Computed values

Within DFT-r2SCAN, GeVS2 (P63/mmc) is found to have a single-crystal elastic constant C11 of 165 GPa, a single-crystal elastic constant C12 of 51.6 GPa, a single-crystal elastic constant C13 of 23.3 GPa, a single-crystal elastic constant C33 of 217 GPa and a single-crystal elastic constant C44 of 21.6 GPa. Within r2SCAN+rVV10, Ba4Sb2O (P21/m) is found to have a single-crystal elastic constant C44 of 18.1 GPa, a single-crystal elastic constant C55 of 18.9 GPa, a single-crystal elastic constant C66 of 11.4 GPa, a single-crystal elastic constant C15 of -17.2 GPa, a single-crystal elastic constant C25 of 0.1 GPa and a single-crystal elastic constant C35 of 2.6 GPa. ZrPdAgIn (F-43m) was studied in DFT-r2SCAN, where its single-crystal elastic constant C11 equals 146 GPa, its single-crystal elastic constant C12 equals 128 GPa and its single-crystal elastic constant C44 equals 69.1 GPa. InVF4 (C2/c) was studied in r2SCAN+U, where its single-crystal elastic constant C44 equals 51.2 GPa, its single-crystal elastic constant C55 equals 21.4 GPa, its single-crystal elastic constant C66 equals 24.7 GPa, its single-crystal elastic constant C15 equals 6.4 GPa, its single-crystal elastic constant C25 equals -1.3 GPa and its single-crystal elastic constant C35 equals -11.3 GPa. Within r2SCAN+rVV10, AgGaTeS (Cc) is found to have a single-crystal elastic constant C44 of 27.8 GPa, a single-crystal elastic constant C55 of 24.7 GPa, a single-crystal elastic constant C66 of 13.6 GPa, a single-crystal elastic constant C15 of -5.8 GPa, a single-crystal elastic constant C25 of 4.0 GPa and a single-crystal elastic constant C35 of -2.3 GPa. Within DFT-r2SCAN, Zn2Pd3O8 (C2/m) is found to have a single-crystal elastic constant C46 of -18.8 GPa. Within DFT-r2SCAN, LaMgCuZn (F-43m) is found to have a single-crystal elastic constant C11 of 95.7 GPa, a single-crystal elastic constant C12 of 42.2 GPa and a single-crystal elastic constant C44 of 21.8 GPa. Sc4MgRh3 (P4/mmm) was studied in DFT-r2SCAN, where its single-crystal elastic constant C11 equals 165 GPa, its single-crystal elastic constant C12 equals 84.9 GPa, its single-crystal elastic constant C13 equals 98.0 GPa, its single-crystal elastic constant C33 equals 130 GPa, its single-crystal elastic constant C44 equals 50.3 GPa and its single-crystal elastic constant C66 equals 26.6 GPa.